First-principles data

A two-dimensional crystal of 1T-TiS$_2$ (2 layers) was studied in LDA, where its cleavage energy equals 0.41 J/m².

rhombohedral La1 S1 Se1 Y1 (R3m, #160) was studied in PBEsol, where its elastic constant C$_{13}$ equals 75.08 GPa, its elastic constant C$_{33}$ equals 117.0 GPa, its elastic constant C$_{44}$ equals 70.02 GPa, its VRH Poisson's ratio equals 0.297, its longitudinal sound speed in the polycrystalline material equals 4.866 km/s and its transverse wave speed c$_T$ in a polycrystalline solid equals 2.614 km/s.